Simulation summary

When the removal of one surface atom as NH3(g) on AlN(10-10), with one NH2 on each top Al and one H on each top N, after adsorbing 8.6 HCl per nm² (0.93 nm² surface cell) is calculated with r²SCAN+rVV10 (remark: not checked against measurements; an upper bound), the lowest removal energy found among the sites, with any ligands supplied by the surface is 0.70 eV.

We ran rev-vdW-DF2//r²SCAN+rVV10 on the removal of one surface atom as Mo(g) on Mo(110)-(2×1)-O (0.5 ML, threefold hollow sites) after adsorption of 3.6 Cl atoms/nm² (1.12 nm² surface cell) (remark: not checked against measurements; a rebuilt layer, which a real surface needn't reach; an upper bound) and found that its lowest removal energy found among the sites, with any ligands supplied by the surface is 7.41 eV.

When the removal of one surface atom as AlF3(g) on F-covered Al(111) at a coverage of 3.6 F atoms/nm², starting from the clean surface (0.83 nm² surface cell) is calculated with RPBE//r²SCAN+rVV10 (remark: not checked against measurements; a rebuilt layer, which a real surface needn't reach; an upper bound), the lowest removal energy found among the sites, with any ligands supplied by the surface is 0.74 eV.

When the removal of one surface atom as SiF4(g) on α-quartz SiO2(0001) after exchange of 1.4 O/nm² for F at a F:O ratio of 2:1, starting from the bare siloxane termination (1.44 nm² surface cell) is calculated with RPBE//r²SCAN+rVV10 (remark: not checked against measurements; an upper bound), the lowest removal energy found among the sites, with any ligands supplied by the surface is 3.99 eV.

When the removal of one surface atom as SiCl2(g) on Si(111), with one H on each top Si atom, after adsorbing 3.5 HCl per nm² (1.15 nm² cell) is calculated with r²SCAN+rVV10 (remark: not checked against measurements; a rebuilt layer, which a real surface needn't reach; an upper bound), the lowest removal energy found among the sites, with any ligands supplied by the surface is 2.02 eV.

When the removal of one surface atom as Cu(g) on I-covered Cu(111) at a coverage of 1.5 I atoms/nm², starting from the clean surface (0.66 nm² surface cell) is calculated with rev-vdW-DF2//r²SCAN+rVV10 (remark: not checked against measurements; an upper bound), the lowest removal energy found among the sites, with any ligands supplied by the surface is 4.07 eV.

We ran RPBE//r²SCAN+rVV10 on the removal of one surface atom as GaF3(g) on F-substituted, OH-terminated amorphous InGaZnO4 (rearranged, 3.4 OH nm⁻² replaced) (1.16 nm² surface cell) (remark: not checked against measurements; an upper bound; one patch of a glass that a learned potential made) and found that its lowest removal energy found among the sites, with any ligands supplied by the surface is 4.38 eV.

When the removal of one surface atom as GaF3(g) on initially bare GaAs(110), after adsorbing 2.2 HF per nm² (1.35 nm² cell) is calculated with HSE06//r²SCAN+rVV10 (remark: not checked against measurements; an upper bound), the lowest removal energy found among the sites, with any ligands supplied by the surface is 2.91 eV.

We ran RPBE//r²SCAN+rVV10 on the removal of one surface atom as GeCl4(g) on Si0.5Ge0.5(100), with OH on each dimer's Si and H on its Ge, on alternate sides of the row, after replacing 3.3 OH per nm² by Cl (1.23 nm² surface cell) (remark: not checked against measurements; an upper bound; one random arrangement of the alloy) and found that its lowest removal energy found among the sites, with any ligands supplied by the surface is 6.75 eV.

When the removal of one surface atom as H2O(g) on initially clean α-Al2O3(0001) surface after adsorption of 15.3 HF molecules per nm² (1.37 nm² surface cell) is calculated with HSE06//r²SCAN+rVV10 (remark: not checked against measurements; a rebuilt layer, which a real surface needn't reach; an upper bound), the lowest removal energy found among the sites, with any ligands supplied by the surface is 2.24 eV.

We ran RPBE//r²SCAN+rVV10 on the removal of one surface atom as GaF3(g) on GaN(10-10) (initially clean) + 9.1 HF(ads) per nm² (0.99 nm² surface cell) (remark: not checked against measurements; a rebuilt layer, which a real surface needn't reach; an upper bound) and found that its lowest removal energy found among the sites, with any ligands supplied by the surface is 1.64 eV.

We ran RPBE//r²SCAN+rVV10 on the removal of one surface atom as ZnCl2(g) on hydroxylated wurtzite ZnO(0001) (5.6 bridging OH/nm²) following adsorption of 3.7 HCl/nm² (1.08 nm² surface cell) (remark: not checked against measurements; a rebuilt layer, which a real surface needn't reach; an upper bound; the polar slab has an unscreened field) and found that its lowest removal energy found among the sites, with any ligands supplied by the surface is 2.24 eV.